binary-encounter-Bethe (BEB) theory on G0W0 levels//ωB97X-D3(BJ) gives gaseous InCl(OiPr) (name: chloro(isopropoxo)indium) (remark: not checked against measurements) an electron energy E_max at peak ionization cross section of 76 eV.

r²SCAN with semicore states gives an O atom (bonded to 2 Ga and 2 Zn at 1.88 to 2.04 Å) in In-Ga-Zn oxide (amorphous, 5:1:3 metal atomic ratio) (quenched, defect-free, sample ID 6) (remark: such values missed their lab check; a learned potential made the glass) a ¹⁷O quadrupole coupling C_Q (eQV_zz/h) of 1.68 MHz.

LAK ΔSCF on r²SCAN geometries gives an N atom (bonded to 5 Ta at 2.02 to 2.32 Å; 2.3 Å from the defect's centre; 1.4 Å into the electrode from the electrode's outer plane) at interstitial O (3.2 Å into the electrode from the electrode's outer plane) in a stack of TaN(001)/a-HfO₂/TaN(001) (+4.8 O/nm²) (remark: atoms' shifts narrowly missed their lab check; one small model of the interface; the stack has a lower, rebuilt form; includes a wider rearrangement of the stack) a Fermi-level-referenced N 1s binding energy (calibrated with one measured line) of 396.84 eV and a N 1s CLS vs. the average BE in the defect-free electrode interior of -1.13 eV.

r²SCAN + transition-state theory with a kT/h prefactor predicts that a regular As-As bond near the interface of Al2O3 on As-terminated GaAs(001) (1.5 Å into the GaAs from interface 2, the lower As-terminated (001) face of GaAs against Al2O3, total charge 0, reaction: As-As + H2O → As-OH + H-As) (remark: one path at one site in one model; may include a change elsewhere in the stack; more than one step, with one saddle converged; not checked against measurements) has a log10(kf/s⁻¹) with zero-point energy correction at 125 °C of -18.5, a log10(kf/s⁻¹) with zero-point energy correction at 400 °C of -5.4, a log10 of the ZPE-corrected reverse rate constant in s⁻¹ at 125 °C of -5.0 and a log10 of the ZPE-corrected reverse rate constant in s⁻¹ at 400 °C of 2.5.